Simulation summary

Within r2SCAN meta-GGA, the Ti5Fe3 (1 0 4) surface [P4/mmm, No. 123] is found to have an E_vac − E_F of 4.44 eV. Within r2SCAN meta-GGA, the Fe3Ir8 (1 1 3) surface [C2/m, No. 12] is found to have an E_vac − E_F of 5.22 eV. the Mn12Ge5 (1 2 1) surface [I4/m, No. 87] was studied in r2SCAN meta-GGA, where its E_vac − E_F equals 3.71 eV. the Ti5Si4 (2 0 1) surface [P4_12_12, No. 92] was studied in r2SCAN meta-GGA, where its E_vac − E_F equals 4.18 eV. the V7W2Mo2 (1 1 -2) surface [C2/m, No. 12] was studied in r2SCAN meta-GGA, where its E_vac − E_F equals 3.87 eV. the Hf2Zn (1 0 5) surface [I4/mmm, No. 139] was studied in r2SCAN meta-GGA, where its E_vac − E_F equals 3.98 eV. Within r2SCAN meta-GGA, the Zr4MnCu (1 1 0) surface [P4/mcc, No. 124] is found to have an E_vac − E_F of 3.34 eV. Within r2SCAN meta-GGA, the (311) surface of C54 TiSi2 [Fddd] is found to have an E_vac − E_F of 4.14 eV. Measurements on TiSi2 (Fddd) find a work function of 4 eV. the Re2Be (3 1 0) surface [I4/mcm, No. 140] was studied in r2SCAN meta-GGA, where its E_vac − E_F equals 4.80 eV. the KAg9Al2 (1 1 0) surface [I4_1/amd, No. 141] was studied in r2SCAN meta-GGA, where its E_vac − E_F equals 3.63 eV. Within r²SCAN+rVV10, the TiVP (1 1 2) surface [Pnma, No. 62] is found to have an E_vac − E_F of 4.12 eV. Within r2SCAN meta-GGA, the MgNiGe (1 0 1) surface [Pnma, No. 62] (NM calculation) is found to have an E_vac − E_F of 3.66 eV. Within r2SCAN meta-GGA, the Fe2Co5 (1 1 2) surface [C2/m, No. 12] is found to have an E_vac − E_F of 4.88 eV. the L12 TaRh3 (1 1 1) surface was studied in r2SCAN meta-GGA, where its E_vac − E_F equals 4.94 eV. The (230) surface of Cu4S3Br [Pmn21] was studied in r2SCAN meta-GGA, where its E_vac − E_F equals 5.92 eV. Within r2SCAN meta-GGA, the CuAl2-type diiron boride (3 1 2) surface is found to have an E_vac − E_F of 4.44 eV. Measurements on Fe2B (I4/mcm) find a work function of 3.3 eV. Within r2SCAN meta-GGA, the Mg6Ni (1 0 0) surface [P-1, No. 2] (NM calculation) is found to have an E_vac − E_F of 3.58 eV. the Sc3ZnN (1 2 1) surface [Imma, No. 74] was studied in r2SCAN meta-GGA, where its E_vac − E_F equals 2.53 eV. Within r2SCAN meta-GGA, the C15 CaPt2 (3 1 1) surface [Fd-3m, No. 227] is found to have an E_vac − E_F of 3.72 eV. Within r2SCAN meta-GGA, the Sc3IrC4 (1 1 1) surface [C2/m, No. 12] is found to have an E_vac − E_F of 2.85 eV. Within r2SCAN meta-GGA, the Zr5ZnPb3 (11-22) surface [P6_3/mcm, No. 193] is found to have an E_vac − E_F of 3.86 eV. the Sr2Cu6As5 (1 0 5) surface [I4/mmm, No. 139] was studied in r2SCAN meta-GGA, where its E_vac − E_F equals 4.33 eV. the GdNi3 (10-11) surface [R-3m, No. 166] was studied in r2SCAN meta-GGA, where its E_vac − E_F equals 3.06 eV. the Zr4TaAl3 (1 0 1) surface [I4/mcm, No. 140] was studied in r2SCAN meta-GGA, where its E_vac − E_F equals 3.69 eV. the AgSn2Te3 (01-12) surface [P-3m1, No. 164] was studied in r2SCAN meta-GGA, where its E_vac − E_F equals 4.73 eV. the YPt2B (10-11) surface [P6_222, No. 180] was studied in r2SCAN meta-GGA, where its E_vac − E_F equals 3.11 eV. The (210) surface of TaTc [Pm-3m] was studied in r2SCAN meta-GGA, where its E_vac − E_F equals 4.06 eV. Within r2SCAN meta-GGA, the BaAu5 (11-21) surface [P6/mmm, No. 191] is found to have an E_vac − E_F of 3.75 eV. the Y6Ni2Rh (1 1 2) surface [Immm, No. 71] (NM calculation) was studied in r2SCAN meta-GGA, where its E_vac − E_F equals 3.11 eV. the Ni7Ge4 (1 0 0) surface [Imm2, No. 44] (NM calculation) was studied in r2SCAN meta-GGA, where its E_vac − E_F equals 4.92 eV. Within r2SCAN meta-GGA, the (111) surface of MnAl2Si [P42/mnm] (no spin) is found to have an E_vac − E_F of 4.40 eV. Within GGA-PBEsol, the Mg2Ni7 (1 3 -1) surface [C2/m, No. 12] is found to have an E_vac − E_F of 4.34 eV.